When an ordered monolayer of the thiol C12H23F3S (R-SH → RS* + H*, R = 12,12,12-trifluorododecyl, H* on a surface anion) on pristine (10$\bar{1}$0) face of AlN (4.32 molecules per nm², 2 per cell) is calculated with BEEF-vdW on rev-vdW-DF2 geometries (remark: this kind of calculation missed its lab check; such changes were mostly too negative), the coating-induced work function change Δφ from the vacuum level shift under flat-band conditions is 1.53 eV. When an ordered monolayer of the carboxylic acid C3H6O2 (R-COOH → RCOO* + ½ H2, R = ethyl) on clean Al(111) single-crystal surface (4.84 molecules per nm², 1 per cell) is calculated with rev-vdW-DF2 (remark: this kind of calculation missed its lab check; such changes were mostly too negative; a thicker slab binds a little more weakly), the work function difference (coated minus uncoated) is -1.74 eV. When an ordered monolayer of the carboxylic acid C13H26O2 (R-COOH → RCOO* + ½ H2, R = dodecyl) on clean Re(0001) single-crystal surface (3.81 molecules per nm², 1 per cell) is calculated with r²SCAN+rVV10 on rev-vdW-DF2 geometries (remark: this kind of calculation missed its lab check; such changes were mostly too negative), the work function difference (coated minus uncoated) is -1.76 eV. When an ordered monolayer of the alkyne C6H10 (R-C≡CH → RCC* + ½ H2, R = butyl) on pristine (110) face of RuAl (5.32 molecules per nm², 2 per cell) is calculated with rev-vdW-DF2 (remark: this kind of calculation missed its lab check; r2SCAN+rVV10's magnetism here may be an artefact; such changes were mostly too negative), the work function difference (coated minus uncoated) is -1.31 eV.